First-principles data

[r2SCAN + transition-state theory with a kT/h prefactor] a Si dangling bond (backed by three C) near the interface of SiO2 on the polar faces of 4H-SiC, 0.8 Å into the 4H-SiC from interface 1, the Si face, (0001), of 4H-SiC against SiO2, total charge 0, reaction: Si-H → bare Si + H in a nearby bond (remark: one path at one site in one model; the bonds that change differ from those named; the reactants have a lower arrangement; a lower spin state wasn't relaxed; the same calculation in HSE06 missed its lab check): log10 of the zero-point-corrected forward rate per second (at 125 °C) = -36.0, log10 of the zero-point-corrected forward rate per second (at 400 °C) = -15.8
[HSE06 + transition-state theory with a kT/h prefactor] O vacancy near the interface of SiO2 on Si0.75Ge0.25(001) at the in-plane lattice constant of Si, 0.9 Å into the Si0.75Ge0.25 from interface 1, total charge 0, reaction: Si-Si + H2 → Si-H + H-Si (remark: one path at one site in one model; the reactants have a lower arrangement; not checked against measurements): log10 of the zero-point-corrected forward rate per second (at 125 °C) = -5.4, log10 of the zero-point-corrected forward rate per second (at 400 °C) = 2.3
[HISS + transition-state theory with a kT/h prefactor] near-interface Si dangling bond with two O and one Si back-bonds at SiO2 on Si(001) (model 2), 0.9 Å into the amorphous SiO2 from interface 1, total charge -1, reaction: Si-H + H in a bond of the channel → bare Si + H2 (remark: one path at one site in one model; the bonds that change differ from those named; an end point may not be fully relaxed; more than one step, with one saddle converged; the same calculation in HSE06 missed its lab check): log10 of the zero-point-corrected forward rate per second (at 125 °C) = -3.4, log10 of the zero-point-corrected forward rate per second (at 400 °C) = 3.5